DFT results

## amorphous Ga₂O₃ (a-Ga₂O₃), O atom (bonded to 4 Ga; 3.44 Å from the defect) at an O vacancy holding two H (charge 0; as two H on metals; the missing O was bonded to 3 Ga; nearest metals Ga at 1.9 Å, Ga at 2.2 Å, Ga at 2.6 Å, Ga at 2.7 Å and Ga at 2.9 Å)
HSE06 on r2SCAN geometries results
remark: such values missed their lab check; a learned potential made the glass
¹⁷O QCC (C_Q): 2.54 MHz